DFT results

Fe4ULiP4 in No. 65 was studied in PBEsol, where its theoretical density equals 7.737 g/cc, its average nearest-neighbor distance equals 2.321 Å, its cell length a equals 5.310 Å, its cell parameter along the b axis equals 9.045 Å, its c equals 5.294 Å and its mean bond length at the U site for 16-fold coordination equals 2.913 Å. Tin on the indium site (site 2 of 5) in Al2In5PAs6 in No. 44 (1 in every 10 substituted) was studied in HSE06 (remark: doubtful: it includes the strain energy of another functional's geometry), where its substitution energy equals 1.4 eV. Within mBEEF, CoIr2Mo in No. 139 is found to have a DOS near E_F (about ±0.2 eV) of 0.540 states/eV per atom, a Fermi-surface average of v_F of 4.920 10⁵ m/s, a spin polarization P close to the Fermi level of -7.07 % and a max. atomic spin moment m_s of 1.792 μB. Al2GaAs3 in No. 36 was studied in PBEsol+D3(BJ), where its conduction-band effective mass equals 0.28 mₑ. Rh3MnSc2 in No. 164 was studied in AM05, where its total magnetic moment per atom equals 0.7 μ_B/atom. Within HSE12s, the (11-20) surface of MgLaNi2Ga2 in P-3m1 (8.4 Å film) is found to have an electron work function of 3.8 eV. Within r²SCAN, carbon on the nitrogen site (site 1 of 2) in CaSiN2 in No. 33 (1 in every 16 substituted) is found to have a substitution energy of 4.1 eV. Within HSE03, a Sn2In3PdCa3(10-10) slab in No. 189 (film thickness 13.1 Å) is found to have an electron work function of 3.5 eV. Within MS-B86bl, a neutral Si vacancy (site 2 of 2) in Sn3Si2 in Imma (30-atom cell) is found to have a DOS near E_F (about ±0.4 eV) of 0.270 states/eV per atom. Within HSE06, niobium on the titanium site (site 2 of 2) in Al5MoTi2 in No. 123 (1 in every 8 substituted) is found to have a DOS near E_F (about ±0.4 eV) of 0.396 states/eV per atom. Within PBEsol, erbium on the titanium site in InTi2N MAX phase (1 in every 16 substituted) is found to have a cell length a of 3.093 Å, a c of 13.91 Å, a mean dopant–neighbour distance over the 3 closest atoms of 2.273 Å and a ΔV_atom/V_atom of 2.806 %. In4Cu4TeSe3S4 in No. 1 was studied in r²SCAN, where its shear sound speed (polycrystalline) equals 2.104 km s⁻¹ and its elastic-constant Debye temperature T_D equals 245.2 K.